Simulation summary

Crystal, Space group, Theory, Remark, Result
trigonal Ca3Cu2Zn2P4, P-3m1, PET-OMAD-S (machine-learned potential), -, elastic constant C44 40.18 GPa; νH 0.230; longitudinal sound speed in the polycrystalline material 5.819 km/s; shear sound speed (polycrystalline) 3.446 km/s; Debye temperature from elastic constants 432.6 K
tetragonal TiNbS, P4/nmm, HSE06+D3(BJ), doubtful: it includes the strain energy of another functional's geometry, enthalpy of formation -1.11 eV atom⁻¹
orthorhombic Mn5Sn2Si, Cmmm, PET-OMat-S (machine-learned potential), -, Debye temperature from elastic constants 345.4 K
orthorhombic Mg2CdS2Te, Cmc21, r²SCANh, -, calculated energy band gap 3.29 eV